DFT results

monoclinic SnCa₂SiO₆ (space group #12); LDA; hole eff. mass (directional harmonic avg.) 2.011 m_0
Cd2Zn6SeSTe6 (space group Cm); r²SCAN; hole eff. mass (directional harmonic avg.) 0.246 m_0; mixing energy relative to CdZn₃SeTe₃ and CdZn₃STe₃ in the R3m structure -0.210 meV per atom
Cu4Hf2Se5S (space group Pm); PBEsol (remark: doubtful: the gap is so narrow that the bands may be inverted); hole eff. mass (directional harmonic avg.) 0.335 m_0
Pb2HgS3 (space group C2/m); LDA (remark: doubtful); hole eff. mass (directional harmonic avg.) 0.392 m_0
monoclinic Nb₂Mg₂O₇ (space group #12); optPBE-vdW; hole eff. mass (directional harmonic avg.) 1.586 m_0
InGa5Te4S2 (space group Cm); r2SCAN+D3(BJ); hole eff. mass (directional harmonic avg.) 0.598 m_0
Bi2Se2Te (space group R3m), sheet, 1 layer; LDA; hole eff. mass (directional harmonic avg.) 0.655 m_0
tetragonal Tl₂PdBrCl₅ (space group #107); r²SCAN; hole eff. mass (directional harmonic avg.) 1.170 m_0